Computed values

step in which adsorbed CCHCHCHCHC and adsorbed O react to give adsorbed CCHCHCCHC and adsorbed OH on Ru(10-11) by rev-vdW-DF2 → C-H bond length in the transition state (breaking bond) 1.42 Å, forming H-O bond distance at the TS 1.32 Å, imaginary frequency of the transition state (magnitude, rigid slab) 1528 cm^-1, Bader charge on the adsorbate in the transition state (net) -2.03 e, ZPE correction to Ea,fwd -0.12 eV